DFT results

r2SCAN meta-GGA run on Be₂AuZr₂ in #127 (remark: −2.87 eV and −2.87 eV on other faces) finished: fluorine adsorption energy calculated with the r²SCAN functional = -3.142 eV
r2SCAN meta-GGA run on Ba₃InB₃O₉ in #148 finished: calculated density = 5.27 g/cm3, signed distance to the hull of all other phases (positive above) = -32 meV atom⁻¹, cohesive energy = 6.12 eV/atom
HSE06 with spin-orbit coupling where it matters, at 300 K run on Ga4Al2O9 in P-3c1, carriers: holes finished: HSE06 hole DOS mass = 6.58 m₀
r2SCAN meta-GGA run on Fe6Ga2B in P-62m finished: E_f = -0.14 eV/atom
r2SCAN meta-GGA run on Rh3CuAl2 in P4/mmm finished: rigidity modulus = 103 GPa, Young's modulus = 267 GPa
r2SCAN meta-GGA run on Be₃BaO₄ in #190 finished: calculated smallest direct gap = 4.87 eV
G₀W₀@r²SCAN (with r²SCAN's spin-orbit coupling added) run on MgCa₃Se₄ in #123 finished: minimum vertical band gap from one-shot GW with spin-orbit coupling = 3.83 eV, calculated difference between the direct and fundamental band gaps (G0W0+SOC) = 0.00 eV
r²SCAN+rVV10 run on Ti₈ON₃ in #12 finished: elongation of the crystal's equilibrium form = 1.12, ECS flatness = 1.02, Wulff-averaged surface energy = 2.31 J m⁻², 5 nm particle formation energy = -1.390 eV/atom, equilibrium crystal shape (ECS) sphericity Ψ = 0.89
r²SCANh run on half-Heusler NiYSb finished: calculated smallest direct gap = 1.64 eV, calculated fundamental gap including spin–orbit effects = 0.63 eV, calculated density = 7.10 g/cm3, signed distance to the hull of all other phases (positive above) = -87 meV atom⁻¹
r2SCAN meta-GGA run on ZnRhSr₂ in #160 finished: calculated density = 4.39 g/cm3, signed distance to the hull of all other phases (positive above) = -48 meV atom⁻¹, cohesive energy = 3.00 eV/atom, N(EF) = 0.80 per eV per atom
r²SCAN+U run on VSiO₃ in #15 finished: E_f = -2.74 eV/atom
HSE06 hybrid DFT run on Te₃SeO₈ in #2 finished: calculated smallest direct gap = 3.99 eV
r2SCAN meta-GGA run on FeZr₂₆P₂₇ in #225 finished: bulk elastic modulus = 139 GPa
r2SCAN meta-GGA run on Pt₅Co₂₄ in #217 finished: bulk elastic modulus = 223 GPa
r2SCAN meta-GGA run on RhGdTe in #216 finished: calculated density = 9.19 g/cm3, signed distance to the hull of all other phases (positive above) = -40 meV atom⁻¹, cohesive energy = 5.12 eV/atom
RPBE run on (101̄4)-oriented ZrHfN₂ surface in #166 (remark: on (10−14), with the saddle 0.10 eV below the gas) finished: RPBE activation energy for H₂O dissociation from the gas phase = 0.00 eV
r2SCAN meta-GGA run on Co₃MnSi₄ in #146 finished: largest site-resolved magnetic moment = 0.61 μB, net magnetization = 0.27 T, absolute spin polarisation at the Fermi level = 41 %, E(lowest non-FM order) − E(FM) = 26 meV per magnetic atom
r2SCAN meta-GGA run on Zr2Rh5Si3 in Cmc21 finished: net spin moment = 0.00 μB/atom
RPBE run on Tm₃Dy₂S₆ in #12 finished: RPBE ΔE_ads(*N) = 0.44 eV
the study of doping limits (r²SCAN+rVV10, against HSE06's band edges) run on Ge2As2Te5 in P-3m1 finished: n-type dopability limit below the conduction-band minimum (CBM) = 0.66 eV, VBM-referenced Fermi energy at the hole-doping limit = -0.01 eV, doping limit (lesser of n-type and p-type) = -0.01 eV
G₀W₀@r²SCAN run on ScGaO3 in P63cm finished: quasi-particle gap from single-shot GW = 5.57 eV
r2SCAN meta-GGA run on MgLuKSe₃ in #63 finished: E_f = -1.76 eV/atom
r2SCAN meta-GGA run on ZnPdCa₂ in #11 finished: calculated density = 4.21 g/cm3, signed distance to the hull of all other phases (positive above) = 0 meV atom⁻¹, cohesive energy = 2.96 eV/atom, N(EF) = 0.57 per eV per atom
r²SCAN with independent particles and HSE06's gap run on defect chalcopyrite Ga₂MnS₄, gap: HSE06, wavelength: 589, thickness: 500 finished: abs. coeff. (589 nm) = 0.00 per μm, photovoltaic efficiency limit for an absorber thickness of 500 nm = 1.0 %, high-frequency dielectric constant ε∞ in the independent-particle approximation = 5.23, Abbe number = 17.9
r²SCAN+rVV10 run on Cd₃HgSe₄ in #215 finished: bulk elastic modulus = 54 GPa
r²SCAN+U run on MgMn2O4 in I41/amd finished: rigidity modulus = 61 GPa, Young's modulus = 161 GPa
r²SCANh run on BiSc₃O in #221 (remark: the magnetic order is undecided) finished: largest site-resolved magnetic moment = 0.55 μB, net magnetization = 0.47 T, E(lowest non-FM order) − E(FM) = 18 meV per magnetic atom
r²SCAN+rVV10 run on (202̄1)-oriented Nb₃AsTe₃ surface in #176 finished: surface energy γ = 1.01 J m⁻²
r²SCAN+rVV10 run on ScOsB2 in Pnma finished: V/N = 11.2 A^3/atom
HSE06 hybrid DFT run on Sr₃InB₃O₉ in #148 finished: E_f = -2.71 eV/atom
r²SCAN+rVV10 run on cubic InAs in #216 finished: surface energy γ of the (001) face with its energetically favored termination = 0.865 J m⁻²
r2SCAN meta-GGA run on (111)-oriented Co₄NbZr surface in #216 finished: surface energy γ = 2.51 J m⁻²